Calculated properties

DFT-HSE06 predicts that a neutral Zr-on-Zn antisite defect (Zr<sub>Zn</sub>) in monoclinic O<sub>2</sub>ZnZr<sub>4</sub> in P2<sub>1</sub>/m, No. 11 (vs. pure elements, 28 atoms/cell) (remark: doubtful: it includes the strain energy of another functional's geometry) has an E<sub>form</sub> of 2.30 eV.
MS-B86bl gives a neutral Mg vacancy in Ca5MgGa2 in Fmmm (32-atom cell, from the pure elements) (remark: doubtful: it includes the strain energy of another functional's geometry) an E<sub>form</sub> of 0.38 eV.